Calculated properties

Ga$_{5}$Zn$_{2}$Ag$_{4}$ [C2/m] by HSE06 hybrid DFT => density of states within about 0.4 eV of the Fermi level 0.268 states/eV per atom